DFT results

Mg2Co3Ga (P63/mmc) by HSE06 -> DOS within ~0.4 eV of EF 0.368 states/eV per atom, spin polarization around the Fermi energy -23.94 %, largest local magnetic moment (spin contribution) 1.826 Bohr magnetons
MgZr3N (Cmcm), neutral Zr-on-Mg antisite, 30-atom cell by HSE06 -> DOS within ~0.4 eV of EF 0.466 states/eV per atom
Mn6GeGa (Amm2, no. 38) by MS-PBEl -> DOS within ~0.4 eV of EF 0.680 states/eV per atom, spin polarization around the Fermi energy 9.25 %, largest local magnetic moment (spin contribution) 2.421 Bohr magnetons
TiMn2S6 (P-3m1, no. 164), neutral Ti antisite on the Mn site (Ti_Mn), cell size N_atoms = 36 by rVV10 (remark: doubtful: the moment doesn't fit the electron count, so bands are partly filled on this k-mesh) -> DOS within ~0.4 eV of EF 0.343 states/eV per atom, spin polarization around the Fermi energy -24.67 %, net magnetic moment of the simulation cell (spin only) 20.65 Bohr magnetons, largest local magnetic moment (spin contribution) 2.848 Bohr magnetons
Heusler MnCo2Si, Na substituting for Si (Na_Si), 1 out of 8 by HSE06 -> DOS within ~0.4 eV of EF 0.446 states/eV per atom, spin polarization around the Fermi energy -26.73 %, net magnetic moment of the simulation cell (spin only) 44.23 Bohr magnetons, largest local magnetic moment (spin contribution) 3.625 Bohr magnetons
Zn3Al (P4/mmm, no. 123), Ni substituting for Zn (Ni_Zn) (next to 4 Al and 8 Zn), 1 out of 24 by HSE06 -> DOS within ~0.4 eV of EF 0.245 states/eV per atom
Ti8MoWRh6 (I4/mmm, no. 139) by TM -> DOS within ~0.4 eV of EF 0.924 states/eV per atom
Sc2Ti2Ni7Pd5 (I-42m) by vdW-DF3-opt1 -> DOS within ~0.4 eV of EF 0.764 states/eV per atom
NbMo2Pt (P42/mmc, no. 131), Fe substituting for Mo (Fe_Mo), 1 out of 16 by r2SCAN -> DOS within ~0.4 eV of EF 1.024 states/eV per atom, spin polarization around the Fermi energy -3.95 %, net magnetic moment of the simulation cell (spin only) 2.331 Bohr magnetons, largest local magnetic moment (spin contribution) 3.044 Bohr magnetons
Ti5Se4 (I4/m, no. 87), Nb substituting for Ti (Nb_Ti) (7-fold site), 1 out of 15 by HSE06 -> DOS within ~0.4 eV of EF 0.511 states/eV per atom
ScAl2 (P63/mmc, no. 194), Y substituting for Sc (Y_Sc), 1 out of 12 by LDA -> DOS within ~0.4 eV of EF 0.613 states/eV per atom
Fe3Co4 (R3m, no. 160) by SOGGA -> DOS within ~0.4 eV of EF 1.053 states/eV per atom, spin polarization around the Fermi energy -62.66 %, largest local magnetic moment (spin contribution) 2.612 Bohr magnetons
TiRu3RhAl3 (P4mm, no. 99), Hf substituting for Ti (Hf_Ti), 1 out of 4 by HISS -> DOS within ~0.4 eV of EF 0.280 states/eV per atom
Ti2NbZn (I4/mmm, no. 139), neutral N in an interstitial position (N_i), cell size N_atoms = 36 by HSE06 -> DOS within ~0.4 eV of EF 0.650 states/eV per atom
Y3AlN (Cmcm, no. 63) by PBEsol -> DOS within ~0.4 eV of EF 0.722 states/eV per atom
Pd12CuSn6 (R-3, no. 148) by r²SCAN-L -> DOS within ~0.4 eV of EF 0.371 states/eV per atom
Ag5Zn2Ga4 (P-1, no. 2), neutral vacancy on the Ag sublattice (V_Ag) (site 2 of 3), cell size N_atoms = 33 by r2SCAN -> DOS within ~0.4 eV of EF 0.264 states/eV per atom
Ti6CuZn (P4/mmm), neutral Ti vacancy (next to 2 Cu, 8 Ti and 2 Zn), 32-atom cell by HISS (remark: doubtful: the average over energy may be far from the value at the Fermi level itself, and can even change the other way) -> DOS within ~0.4 eV of EF 0.790 states/eV per atom
Ba2IrCuS5O (Cm, no. 8) by LDA (remark: doubtful) -> DOS within ~0.4 eV of EF 0.514 states/eV per atom
VW3Cr4 (P4/mmm), Fe substituting for V, 1 in 4 by SOGGA11 -> DOS within ~0.4 eV of EF 0.694 states/eV per atom, spin polarization around the Fermi energy 9.02 %, net magnetic moment of the simulation cell (spin only) 1.321 Bohr magnetons, largest local magnetic moment (spin contribution) 1.294 Bohr magnetons
Pd2B (Pnnm), C substituting for B, 1 in 8 by r2SCAN -> DOS within ~0.4 eV of EF 0.256 states/eV per atom
Pd6AgAlGa (Fmm2) by optB88-vdW -> DOS within ~0.4 eV of EF 0.365 states/eV per atom
Sn2GeSi (P63mc), neutral Ge vacancy, 32-atom cell by r2SCAN -> DOS within ~0.4 eV of EF 0.256 states/eV per atom
Ru3PtNi3Ge4 (P3m1) by r²SCAN+rVV10 -> DOS within ~0.4 eV of EF 0.681 states/eV per atom
Ba2CaPd3Bi4 (P-4m2, no. 115), neutral Pd antisite on the Bi site (Pd_Bi) (site 2 of 3), cell size N_atoms = 30 by HSE06 -> DOS within ~0.4 eV of EF 0.399 states/eV per atom
Pt4CuAl7 (R3m, no. 160), neutral O in an interstitial position (O_i), cell size N_atoms = 48 by r2SCAN -> DOS within ~0.4 eV of EF 0.363 states/eV per atom
Mg2VIn3S8 (R-3m), neutral Cu interstitial, 28-atom cell by PBEsol -> DOS within ~0.4 eV of EF 0.227 states/eV per atom, spin polarization around the Fermi energy 95.09 %, net magnetic moment of the simulation cell (spin only) 5 Bohr magnetons, largest local magnetic moment (spin contribution) 2.027 Bohr magnetons
Ba5In2Sn (Fmmm, no. 69), Si substituting for Sn (Si_Sn), 1 out of 4 by optPBE-vdW -> DOS within ~0.4 eV of EF 1.107 states/eV per atom
Cu3Au-type TiIr3 by AM05 -> DOS within ~0.4 eV of EF 0.734 states/eV per atom
LaCuAuGe2 (I-4m2) by r2SCAN -> DOS within ~0.4 eV of EF 0.264 states/eV per atom
B2 PdAl (Pm-3m, no. 221), Zr substituting for Pd (Zr_Pd), 1 out of 16 by HSE06 -> DOS within ~0.4 eV of EF 0.328 states/eV per atom
V3Te2 (I4/mmm, no. 139), P substituting for Te (P_Te), 1 out of 10 by HSEsol -> DOS within ~0.4 eV of EF 0.552 states/eV per atom